DFT results

reaction Mo(N(CH3)2)4* → Mo(CH3NCH2)(N(CH3)2)3* + H* on Si-terminated tetragonal MoSi2(112) precovered with 4.8 I per nm², simulation cell of 1.65 nm² in the surface plane
functional: harmonic transition-state theory on optB88-vdW//rev-vdW-DF2
remark: the same calculation in rev-vdW-DF2 missed its lab check on clean surfaces' barriers; the layer rearranges into a higher form than its reference, and a lower one may exist; any barrier to entering the layer is left out; may be too fast, as any rise to the separated fragments isn't counted
log10 of the reaction probability per collision from the gas (300 °C, if the layer doesn't block it): -0.9